| Formula | Case | Functional | Remark | Result |
|---|---|---|---|---|
| GaAs | silicon in an interstitial position, net charge +2 per defect, number density 1 x 10^20/cm^3, scattering by free charge carriers excluded | PBEsol (partly with r2SCAN force constants) + T-matrix and Boltzmann transport | the same calculation in r2SCAN missed its lab check on dopants that give free carriers; the defect's scattering is probably a little low; from a small supercell, whose images affect the defect strongly | drop in κ_lat at T = 300 K 33 %; thermal resistivity increment ΔW (300 K) 14 m K/kW |
| reaction of the silicon oxynitride model cluster Si(OSiH3)2(NH2)-NHSiH3 with aqueous F⁻ to break the Si–N bond | 1 M etchant, 3 more waters treated explicitly, associative channel | ωB97M-V/C-PCM//B3LYP-D4 | this method missed its lab check | Gibbs energy change ΔG for forming the prereaction complex from the separated reactants at 25 °C 37.0 kJ/mol; relative Gibbs energy of TS1 (Si-F formation, 25 °C, separated reactants taken as zero) 43.5 kJ/mol; G(first intermediate, adduct) − G(separated reactants) at 25 °C 23.0 kJ/mol; Gibbs energy ΔG of transition state 2 (transfer of hydrogen) relative to the infinitely separated reactants at 25 °C 50.3 kJ/mol; second-intermediate free energy referenced to the free reactants (adduct, 25 °C) 42.6 kJ/mol; relative Gibbs energy of TS3 at 25 °C (Si-O bond formation and H transfer, separated reactants = 0) 86.6 kJ/mol |